Computed values

With r²SCAN, we obtain for CdGaAlSe3Te (P1) a S-wave velocity of the polycrystalline material of 2.011 km/s and a Debye temperature (elastic) of 219.8 K.
With r²SCAN, we obtain for the W-Fe-Ir compound WFeIr6 (P4/mmm) a S-wave velocity of the polycrystalline material of 3.181 km/s and a Debye temperature (elastic) of 434.4 K.